DFT results

PBE+D3(BJ) predicts that monoclinic Ba<sub>2</sub>Cl<sub>2</sub>F<sub>4</sub>I<sub>2</sub>PbSr (Pm) has an E<sub>mix</sub> (ref. BaSrF<sub>2</sub>ClI and BaPbF<sub>2</sub>ClI, both Pm) of -6.863 meV atom⁻¹.